compound & space group & case & functional & remark & result \\
\hline
niobium trialuminide (Al$_{3}$Nb) & I4/mmm & Si substitutional on Nb, D022 structure & r²SCAN & not checked against measurements & formation energy relative to that of Si's most stable site (extreme Al-rich limit, where a native defect costs no energy) 1.15 eV; formation energy relative to that of Si's most stable site (extreme Nb-rich limit, where a native defect costs no energy) 5.52 eV; formation energy relative to that of Si's most stable site (chemical potentials midway between their two extremes) 3.33 eV \\
CuAl & C2/m & Si substitutional on Cu, the 4i Cu site whose nearest neighbor is Al at 2.38 Å, cell with β = 125° & r²SCAN & not checked against measurements & formation energy relative to that of Si's most stable site (extreme Cu-rich limit, where a native defect costs no energy) 0.98 eV; formation energy relative to that of Si's most stable site (extreme Al-rich limit, where a native defect costs no energy) 0.25 eV; formation energy relative to that of Si's most stable site (chemical potentials midway between their two extremes) 0.53 eV \\
nickel monoaluminide (NiAl) & Pm$\bar{3}$m & Si substitutional on Ni & RPBE & not checked against measurements & formation energy relative to that of Si's most stable site (extreme Ni-rich limit, where a native defect costs no energy) 2.58 eV; formation energy relative to that of Si's most stable site (extreme Al-rich limit, where a native defect costs no energy) 0.76 eV; formation energy relative to that of Si's most stable site (chemical potentials midway between their two extremes) 1.67 eV \\